Calculated properties

Calculations on bulk GaAs (F-43m) in which 3.12% of the gallium sites are occupied by zirconium (impurity density 6.9×10²⁰ cm⁻³) (neutral dopants in a periodic supercell, undoped r2SCAN lattice parameters, without SOC) with r2SCAN meta-GGA (remark: not checked against measurements) yield a calculated bandgap shift upon doping, measured between the host-like band edges of 0.146 eV.

With DD-RSH-CAM, we obtain for a zinc interstitial defect in luzonite Ga0.75Al0.25As [No. 215] (atomically ordered alloy) (remark: a further charge may be stable; a lower state may be missing; the guest may have taken a host atom's site; this method missed its lab check) a lowest thermodynamically stable charge state of 0.00 e.

Calculations on an O atom (bonded to 3 In and 1 Zn; to 3 In without the defect; 3.83 Å from the defect) at interstitial H (charge -1; as a hydroxyl; nearest metals In at 2.6 Å, In at 3.0 Å, In at 3.0 Å, In at 3.3 Å and In at 3.3 Å) in amorphous In-Zn-O with In:Zn = 5:1 with r2SCAN meta-GGA (remark: such values missed their lab check; a learned potential made the glass; the structure isn't a minimum in HSE06; it may ionize in a larger cell; metals trap two of the electrons, and in HSE06 such forms are almost never as stable as charge +1; includes a lasting rearrangement of the glass) yield a ¹⁷O C_Q of -2.28 MHz and a quadrupole asymmetry parameter η of 0.20.

With B3LYP-D4/C-PCM, we obtain for TS2, oxidation of Ge-Si by H2O2 in water, cluster Ge(OH)F2-SiH3 (model of SiGe) (3 further explicit waters, etchant at 1 mol/L, multistep oxidation; at this point: H transfer) a Ge–Si distance to the leaving group of 5.379 Å and an absolute value of the imaginary frequency of 588 1/cm.

Calculations on the sublimation In2(C5H10N)2(Me)4(s) → In2(C5H10N)2(Me)4(g) (C5H10N has SMILES [NH-]C1CCCC1) (molecular crystal, space group P21, hypothetical packing copied from the Al analogue) with PBE0-D4//rev-vdW-DF2 (remark: the same calculation in rev-vdW-DF2 missed its lab check on differences between like compounds; the real compound may be bridged, and far less volatile) yield a magnitude of the static lattice energy (vibrations neglected) of 114.7 kJ/mol, a sublimation enthalpy ΔH_sub at 298 K of 109.6 kJ/mol and a D4 vdW part of the vibrationless sublimation energy of 131.9 kJ/mol.

Calculations on the reaction Mo((CH3)3CN)2Cl2* → Mo(CH3C(CH2)(CH3)N)((CH3)3CN)Cl2* + H* on Mo(110) precovered with 11.4 Si per nm² (in-plane cell area 1.75 nm²) with harmonic transition-state theory on optB88-vdW//rev-vdW-DF2 (remark: the same calculation in rev-vdW-DF2 missed its lab check on clean surfaces' barriers; the surface itself rearranges; may be too fast, as any rise to the separated fragments isn't counted) yield a log10 of the reaction probability per gas-surface collision at 300 °C of -2.1.

With HSE06 ΔSCF on r²SCAN+rVV10 geometries, we obtain for an N atom (in a molecule with no bond to the surface; bonded to H, C and Si; donating an H bond to O) of intact adsorbed SiH2(NHtBu)2 on hydroxylated α-Al2O3(0001) termination with 15.3 μ-OH/nm² (θ = 0.73 nm⁻²) (remark: not checked against measurements) a core-level N 1s binding-energy shift (relative to N bonded to H, C and Si in gaseous SiH2(NHtBu)2) of -1.09 eV.

With CCSD(T)//ωB97X-D3(BJ), we obtain for the gas-phase dissociative ionization e⁻ + Nb(O)HEt2 → NbHEt2⁺ + O + 2 e⁻ (remark: not checked against measurements; some of this molecule's thresholds have a large triples correction) an Eth (thermochemical, 0 K) of 14.25 eV.

Calculations on an O atom (bonded to 3 Ga; 3.16 Å from the defect) at an O vacancy holding one H (charge +1; as H on metal; the missing O was bonded to 2 Ga and 2 Zn; nearest metals Ga at 1.7 Å, Ga at 2.2 Å, Zn at 2.5 Å, Zn at 2.5 Å and Zn at 2.9 Å) in amorphous Ga-Zn-O with Ga:Zn = 2:1 with r2SCAN meta-GGA (remark: such values missed their lab check; a learned potential made the glass) yield a ¹⁷O C_Q of 5.72 MHz and a quadrupole asymmetry parameter η of 0.30.

With harmonic transition-state theory on rev-vdW-DF2, we obtain for the reaction Ru(CH3)Cp(CO)2* → Ru(CH3)(CO)2* + (Cp)* on Ru(0001) precovered with 6.3 CH3 per nm² (in-plane cell area 1.59 nm²) (remark: this method missed its lab check on clean surfaces' barriers; the layer rearranges into a higher form than its reference, and a lower one may exist; the search may have missed a lower arrangement of the layer; a lower path may have been missed; only an estimate, as no saddle converged; may be too fast, as any rise to the separated fragments isn't counted) a log10 k_fwd (s⁻¹) at 200 °C of -6.0, a log10 k_fwd (s⁻¹) at 300 °C of -2.5, a log10 k_fwd (s⁻¹) at 400 °C of 0.0 and a log10 of the probability of reaction per impinging gas molecule at 300 °C, provided the layer does not block it of -12.0.

Calculations on the ligand transfer F* + BF2Cl → Cl* + BF3, which hands Cl to a top La atom (originally bonded to 9 F) on LaF3(0001) surface (surface area of 1.33 nm² per cell) with RPBE//r²SCAN+rVV10 (remark: not checked against measurements) yield an adsorption energy before reaction (negative if bound) of -0.32 eV, a ΔE (separated reactants → separated products) of -0.49 eV, a reaction energy with products still adsorbed, relative to the separated reactants of -0.38 eV and an E_des(product) of -0.11 eV.

Calculations on gallium-site indium neighboring gallium-site lithium in wurtzite GaN (charge 0, spin 1, about C1 symmetry, nucleus: Ga with 4 N at 1.92 to 1.94 Å, 1.94 Å from the atom with the most spin) with HSE06 hybrid DFT (remark: the isotropic part lacks core polarization) yield a ⁶⁹Ga isotropic hyperfine coupling of -53.0 MHz and an axial hyperfine coupling constant b of ⁶⁹Ga (with A∥ = a + 2b) of 0.78 MHz.

With r2SCAN meta-GGA, we obtain for diffusion of the pair of substitutional P and a vacancy on Al sites in bulk θ-CuAl2 (remark: not checked against measurements) a migration barrier Em of 0.92 eV.

Calculations on the reaction Rh(EtCp)* → Rh(cyclo[C(CHCH3)CHCHCHCH])* + H* on Rh(100) with optB88-vdW//rev-vdW-DF2 (remark: the same calculation in rev-vdW-DF2 missed its lab check) yield a reaction barrier measured from the adsorbed reactant of 0.88 eV.

Calculations on tetragonal Hf0.5Zr0.5O2 in P42/nmc with Al at 6.25% and Ti at 3.12% of the cation sites and O vacancies at 1.56% of the O sites for charge neutrality (unstressed, disorder represented by a single Zr15Hf14Al2TiO63 quasirandom cell) with r²SCAN+rVV10 (remark: not checked against measurements; the tetragonal cell is distorted, and is tetragonal only on average) yield a K_VRH of 200 GPa and a Hill-averaged shear modulus of 74 GPa.

Calculations on zirconium-site iridium in m-ZrO2 (charge -3, atom: Ir with 4 O at 2.00 to 2.08 Å and 2 Zr at 2.68 to 2.78 Å, part of the defect) with HSE06 ΔSCF on r²SCAN geometries (remark: such values missed their lab check, which had only other elements; the frozen core may make Ir's shifts too large) yield an Ir 4f core-level binding energy shift relative to substitutional Ir on the Zr site in charge state -1 of -2.43 eV.